orthorhombic K2SnSe3 in No. 64 was studied in Pollmann-Büttner model on r2SCAN+rVV10, with the ions' screening, where its direct exciton binding energy including phonon screening equals 0.0817 eV and its radius of the direct exciton with lattice screening equals 11.3 Å.